When the bond-breaking step RhF6* → RhF5* + fluorine adatom on rhodium (111) with a preadsorbed CO density of 7.9 nm⁻² (lateral cell area: 1.01 nm²) is calculated with harmonic transition-state theory on r2SCAN+rVV10//rev-vdW-DF2 (remark: the same calculation in rev-vdW-DF2 missed its lab check on clean surfaces' barriers; the energy of spin polarization is rev-vdW-DF2's; any barrier to entering the layer is left out; the slab's lower magnetic state isn't used; may be too fast, as any rise to the separated fragments isn't counted), the log10 of the reactive uptake coefficient at 300 °C, excluding site blocking by the layer is 0.0.

When RuO4 on fluorinated rutile TiO2(110) (5.2 terminal F and 5.2 bridging F per nm²) (molecular adsorbate, areal density 0.87 nm⁻²) is calculated with rev-vdW-DF2//r2SCAN+rVV10 (remark: not checked against measurements; depends on the slab's thickness; the surface is metastable, as it has a lower form), the electronic adsorption energy ΔE_ads, exothermic negative is -0.23 eV.

When an N atom (in C9H17N2Zr; bonded to 2 C and Zr, and to Ge of the surface) of the adsorbed product of the step ZrCp(NMe2)3 → Zr(C5H5)(NMe2)2* + NMe2* on clean Ge(100)-p(2×2) surface with asymmetric dimers (at a coverage of 0.78/nm²) is calculated with r2SCAN+rVV10 (remark: the product may have lower forms), the d_min(N–C) is 1.47 angstrom, the maximum N–C bond length is 1.48 angstrom, the length of the N–Zr bond is 2.32 angstrom, the distance from adsorbate N to the bonded surface Ge atom is 2.01 angstrom and the Δz above the uppermost heavy atom of the adsorbate-free surface is 1.3 angstrom.

We ran a collision-limit estimate on PBE0-D3(BJ) on the gas-phase reaction Cr(PF3)5 → Cr(PF3)4 + PF3 (remark: not checked against measurements) and found that its log10(k∞,max/s⁻¹) at 200 °C is -0.1, its log10(k∞,max/s⁻¹) at 300 °C is 3.3 and its log10(k∞,max/s⁻¹) at 400 °C is 5.7.

We ran HSE06 hybrid DFT on Ge on the Te site (GeTe) in sphalerite-type CdTe (remark: spin-orbit coupling matters here, and is left out) and found that its trap level Et − Ev (2+/0) is 0.44 eV, its trap depth Ec − Et (2+/0) is 1.13 eV, its trap level Et − Ev (0/−) is 0.74 eV and its trap depth Ec − Et (0/−) is 0.84 eV.

When an O–C defect pair (ON–CN) in sinoite (Si2N2O) (charge +1, spin 1/2, about C1 symmetry, nucleus: O with 2 Si at 1.62 Å, 2.82 Å from the atom with the most spin) is calculated with HSE06 hybrid DFT, the Fermi contact hyperfine coupling a_iso of ¹⁷O is -5.23 MHz, the anisotropic ¹⁷O hyperfine coupling constant b (A∥ = a + 2b) is -3.50 MHz, the electric quadrupole interaction constant eQV_zz/h of O-17 is -5.18 MHz, the electric field gradient asymmetry parameter is 0.13, the Voronoi spin population of the atom is 0.020 electrons and the l = 0 projected spin population in the atom's PAW sphere is 0.001 electrons.

We ran r2SCAN+rVV10 on N2H4/bixbyite-In2O3(111) (clean surface) (coverage 0.56 per nm², reacted: split into N2H2 (unbound) and 2 × H (on O), 2 N-H bonds opened) (remark: electrons probably enter the slab's conduction band, so it's sensitive to the cell and method; other products may be lower) and found that its energy change on reactive adsorption of the gas-phase molecule (negative if exothermic) is -0.86 eV.

We ran PBEsol on HSE06 geometries on a Cu–Ca defect pair (Cu_i–Ca_Al) in α-Al2O3 (charge -1, spin 1/2, about C3 symmetry, nucleus: O with 4 Al at 1.80 to 2.00 Å, 4.42 Å from the atom with the most spin, mean of 3 alike) (remark: this charge is never the stable one; the sign means little, as η is near 1) and found that its electric quadrupole interaction constant eQV_zz/h of O-17 is -2.02 MHz.

When P at a vacancy trap on the W sublattice of WC [P-6m2, #187] (P with 3 C and 1 W neighbors, incl. vacancy formation, μ_P from PH3 with H2 released, μ_W from pure W) is calculated with r2SCAN+rVV10 on rescaled r2SCAN geometries (remark: not checked against measurements), the E_sol (no ZPE) is 5.57 eV and the heat of solution with the ZPE correction calculated in r2SCAN is 5.38 eV.

We ran r2SCAN+rVV10 on rescaled rev-vdW-DF2 geometries on O migration (inward) at NiAl(100) (Al termination) (1.5 O/nm², most stable site at depth ≤ 2.15 Å → most stable site at 2.15–4.3 Å depth) (remark: not checked against measurements) and found that its overall classical barrier height (ZPE excluded) is 0.54 eV.

When the etch step *Ga + *AsH2 + HCl(g) → *Ga-Cl + AsH3(g) (HCl turning AsH2 into AsH3; once the site has reacted with 2 HCl) on bare (110) surface of GaAs (1.35 nm² slab model) is calculated with r2SCAN+rVV10 (remark: not checked against measurements; a better way to the gas may need less), the E_des of the gaseous product is 0.87 eV.

We ran r2SCAN meta-GGA on Be on In's site next to Mg on In's site in zinc-blende InP [F-43m] (charge 0, Cs symmetry, local vibrational mode: the 10th highest of 11 found about its light atoms, in a phonon gap) (remark: the defect has a further local mode, which wasn't calculated; further local modes may be missing) and found that its proportion of the vibrational mode's kinetic energy localised on the magnesium of the defect is 0.27, its fractional contribution to the mode kinetic energy from a P neighbour 2.50 Å away from the Mg of the defect is 0.14, its normalized kinetic energy distribution (KED) weight of the In atom contributing most to the mode out of 4 nearby is 0.09, its fraction of the mode's kinetic energy on a nearby In atom (2nd largest contribution among 4 such atoms) is 0.09, its squared amplitude of the normalized mass-weighted eigenvector on a nearby In atom (3rd largest value among 4 such atoms) is 0.07 and its kinetic energy fraction of the mode localized on the larger contributor of the 2 P neighbors at 2.47 Å from the defect Mg is 0.05.